formula & space group & system & theory & remark & result \\
\hline
ordered Sc0.5Al0.5N & P3m1 & O atom occupying a N lattice site (O(N)) (next to 1 Al and 3 Sc), 1 in 18 & GGA-PBEsol & - & ΔE_sub -1.76 eV \\
ordered Hf0.5Ti0.5GeO4 & C222 & - & GGA-PBE & - & static dielectric constant κ 14.7 \\
TiSnSe4 & P2/m & two-dimensional crystal, 2 layers & LDA & - & work function Φ 5.97 eV \\
LiInO2 & I41/amd & Ti substituting for In, 25% Ti & RPBE+U & - & net μ_spin per cell 1 μB; largest on-site spin moment 0.921 μB \\
In4AlAs5 & I-4m2 & (100) surface, 8.5 Å film & r²SCAN & - & valence band maximum below the vacuum level 5.20 eV \\
LiC(100) surface & Immm & 10.9 Å film & optB88-vdW & - & valence band maximum below the vacuum level 6.10 eV \\
InGaNAs & P3m1 & - & GGA-PBE & without LO-TO splitting & highest phonon wavenumber at q = 0 (without LO–TO splitting) 466 cm^-1 \\
NbV3 & Fm-3m & - & GGA-PBE & - & ρ 6.958 g/cm3; avg. NN distance rNN 2.670 Å; lattice constant a 6.167 Å; mean interatomic distance between vanadium and its 8 nearest neighbouring atoms 2.670 Å; mean interatomic distance between niobium and its 8 nearest neighbouring atoms 2.670 Å \\
As2Se3 & - & neutral Se vacancy (site 1 of 3) in a sheet, 30-atom cell & PBE0@PBE & doubtful & valence band maximum below the vacuum level 6.05 eV \\
RuNiAl2(110) surface & P4/mmm & 8.4 Å film & RPBE & - & electronic density of states near the Fermi level (within about 0.2 eV) 0.537 states/eV per atom \\
KSb & P21/c & - & GGA-PBE & - & shortest interatomic distance d_min 2.883 Å \\
schafarzikite-type zinc antimonite & - & neutral vacant O site (Va(O)) (next to 2 Sb and 1 Zn), 28-atom cell & r²SCAN & - & average outward displacement of the defect's nearest neighbors -0.084 Å; largest displacement of a host atom 0.218 Å \\
MgCuAs & P4/nmm & (001) surface, 6.2 Å film & GGA-PBEsol & - & work function Φ 3.36 eV \\
SnSi9 & R3m & Al substituting for Sn, 1 in 4 & r²SCAN & - & ΔE_sub -0.29 eV \\
BaIrAgIn2 & I4mm & Pd atom occupying an Ag lattice site (Pd(Ag)), 1 in 5 & optB88-vdW & - & electronic density of states near the Fermi level (within about 0.4 eV) 0.595 states/eV per atom \\
skutterudite LaOs4As12 & - & Zn atom occupying an As lattice site (Zn(As)), 1 in 24 & r²SCAN & - & electronic density of states near the Fermi level (within about 0.4 eV) 0.255 states/eV per atom \\